Computed values

Cl-terminated m-HfO2(-111) (9.2 Cl nm⁻²), reaction Hf* + Cl* + C2H6(g) → Hf(C2H5)* + HCl(g) at a top Hf atom (originally bonded to 4 O and 3 Cl), periodic surface cell, 1.31 nm² in area
functional: rev-vdW-DF2//r2SCAN+rVV10
remark: not checked against measurements; includes the strain of a crowded layer; may include a rearrangement of the surface
reaction energy of the ligand's uptake: 1.59 eV

Al2O3(0001) (α phase, bare surface), reaction Al(HCOO)* + HCOOH(g) → Al(HCOO)2* + H* (on O) at a top Al atom (originally bonded to 3 O), periodic surface cell, 1.37 nm² in area
functional: ωB97M-V//r2SCAN+rVV10
remark: not checked against measurements
reaction energy of the ligand's uptake: -3.52 eV

amorphous AlF3, reaction Al(acac)* + F* + Sn(acac)2(g) → Al(acac)2* + SnF(acac)(g) at a top Al atom (originally bonded to 5 F), periodic surface cell, 1.39 nm² in area
functional: r2SCAN+rVV10
remark: not checked against measurements; crowded by its periodic images; one site of one small amorphous model
reaction energy of the ligand's uptake: -0.81 eV